Computed values

r2SCAN run on monoclinic Cl1 Gd1 O4 W1 in C2/m finished: crystallographic density Dx = 5.83 g cm⁻³, signed distance to the hull of all other phases (positive above) = -17 meV/atom, atomization energy per atom = 6.33 eV atom⁻¹